compound & space group & functional & volume [Å³/atom] \\
\hline
KYb(BH4)4 & C2/c, #15 & r2SCAN meta-GGA & 11.2 \\